compound & space group & functional & result \\
\hline
Li2Ru2Ge2B & I4/mmm & r²SCAN & ρ$_{calc}$ 5.65 g cm⁻³; formation energy with respect to competing phases 99 meV per atom; cohesion energy 4.49 eV atom⁻¹; N(E$_{F}$) 0.32 per eV per atom \\
Sr4Fe6PoO12Te & I4mm & r²SCAN & ΔH$_{f}$ -2.04 eV atom⁻¹ \\
PtPd$_{2}$Co & No. 187 & r²SCAN & largest atom-resolved magnetic moment 2.29 μB; net magnetization 0.62 T; absolute DOS spin polarization at E$_{F}$ 67 %; energy advantage of parallel spin alignment over the best alternative arrangement 16 meV per magnetic atom \\
Ir$_{5}$Ta$_{2}$Si & No. 123 & r²SCAN & cell volume per atom 15.3 A^3/atom \\